Calculated properties

- Zr2Zn16Al (space group R3m, #160): r2SCAN meta-GGA absorption of a small sphere in water (400 to 700 nm) 8.3 μm²/μm³, absorption of a small sphere in water (700 to 1350 nm) 4.1 μm²/μm³
- C15H10F3NO2 (space group P2_1, #4): r2SCAN+rVV10 electrons per atom (filled shells, N 2p) 2.8, band centre from the valence band top (filled shells, N 2p) -5.89 eV, electrons per atom (filled shells, F 2p) 5.1, band centre from the valence band top (filled shells, F 2p) -6.10 eV
- Ba3Fe2Ge4O14 (space group C2, #5): r2SCAN+U elastic constant (C46) -7.2 GPa
- Mg4In3Bi2 (space group P-1, #2): r2SCAN+rVV10 absorption of a small sphere in water (400 to 700 nm) 8.7 μm²/μm³, absorption of a small sphere in water (700 to 1350 nm) 2.1 μm²/μm³
- Ba3Pd2In9 (space group Immm): r2SCAN meta-GGA electrons per atom (filled shells, In 5p) 2.3, band centre from the Fermi level (filled shells, In 5p) -2.58 eV
- CuC3N3H4Br (space group P-1, #2): r2SCAN+rVV10 hole density of states mass 14 m_e, effective density of valence states at 300 K 1.2e+21 per cm³, distance to the next valence band 0.03 eV
- CaGe2S4 (space group Pnma, #62): r2SCAN meta-GGA mean Bader charge (Ca) 1.55 e, mean Bader charge (Ge) 1.20 e, mean Bader charge (S) -0.99 e
- ordered PdIn0.5Al0.5 (space group P2_1, #4): r2SCAN meta-GGA permittivity at 633 nm (ε1) -1.9, permittivity at 633 nm (ε2) 18
- Fe2TeO6 (space group P42/mnm): r2SCAN+U mean Bader basin volume (Fe) 7.6 Å³, mean Bader basin volume (Te) 8.5 Å³, mean Bader basin volume (O) 12.3 Å³
- Tm3Sb (space group P4_2/n, #86): r2SCAN+rVV10 plasma frequency 1.44 eV, rms Fermi velocity 1.71 ×10⁵ m/s, resistivity times mean free path 44.6 ×10⁻¹⁶ Ω m², lowest plasma frequency 1.15 eV, highest plasma frequency 1.89 eV, resistivity times mean free path along best axis 28.2 ×10⁻¹⁶ Ω m²
- NpNi4Hg (space group F-43m, #216): r2SCAN meta-GGA mean Bader basin volume (Np) 18.0 Å³, mean Bader basin volume (Ni) 12.3 Å³, mean Bader basin volume (Hg) 18.7 Å³
- YCr2MoO6 (space group R3): r2SCAN meta-GGA mean spins with what they induce (Mo) 2.73 μB
- HfPd5Au6 (space group Immm, #71): r2SCAN meta-GGA mean Bader basin volume (Hf) 12.1 Å³, mean Bader basin volume (Pd) 15.6 Å³, mean Bader basin volume (Au) 17.9 Å³
- YNbFe2 (space group P4/mmm): r2SCAN meta-GGA largest spin moment within a sphere 2.57 μB
- La2Zn4AlSi3 (space group P-4m2, #115): r2SCAN meta-GGA formation energy -0.47 eV per atom
- FeWO4Cl (space group P4/nmm): r2SCAN meta-GGA mean spins with what they induce (Fe) 4.92 μB
- Ba3Hf2Se7 (space group Cmmm): r2SCAN+rVV10 hole mass (along a) 0.75 m_e, hole mass (along b) 1.2 m_e, hole mass (along c) 40 m_e
- Mn2NbTe3 (space group P2_1/m, #11): r2SCAN+rVV10 formation energy -0.46 eV per atom
- LaPdTl (space group P-62m, #189): r2SCAN meta-GGA width of hyperbolic range 0.00 eV, mean interband ε2 from 800 to 2500 nm 32
- Sr3Cu3(PO4)4 (space group C2/c, #15): HSE06 hybrid DFT computed least direct gap 3.57 eV
- C14H6BiClN2O4 (space group P-1, #2): r2SCAN+rVV10 hole mass (at 7° from b) 1.9 m_e, hole mass (at 16° from [101]) 4.9 m_e
- Cs2TcF7 (space group C2/c, #15): r2SCAN meta-GGA electron density of states mass 28 m_e, effective density of conduction states at 300 K 3.7e+21 per cm³, distance to the next conduction band of its spin 0.05 eV, hole density of states mass 27 m_e, effective density of valence states at 300 K 3.4e+21 per cm³, distance to the next valence band of its spin 0.07 eV
- ZnAl5 (space group Amm2, #38): r2SCAN meta-GGA volume 15.8 Å³ per atom
- TlPbCeCl6 (space group P-31c, #163): r2SCAN+U shifted to the HSE06 gap refractive index at long wavelengths 1.70, electronic permittivity 2.89, refractive index at 589 nm 1.72, birefringence at long wavelengths 0.038, birefringence at 589 nm 0.040, Abbe number 45